Simulation summary

r²SCAN+rVV10 gives CuAlO2(01−12) (delafossite structure) with a Pd(001) overlayer (remark: this method failed a lab check: a work of adhesion's change between two substrates) a work of separation of 1.44 J/m^2, an adhesion energy W_ad (capped at twice the metal's surface energy) of 1.44 J/m^2 and a Young's contact angle of 108 °.
r²SCAN+rVV10 predicts that TiO2(112) [I4_1/amd] covered by ZnO(11-20), lattice match 3 has a work of separation of 2.21 J/m^2, a d_min (film–substrate) of 1.94 Å and a dipole-induced potential shift at the interface of -1.00 eV.